formula & functional & remark & valence-band offset (GaN minus AlNbO$_4$) [eV] \\
\hline
a-AlNbO$_4$/GaN heterojunction & r²SCAN with hybrid band edges & a learned potential made the glass & 1.418 \\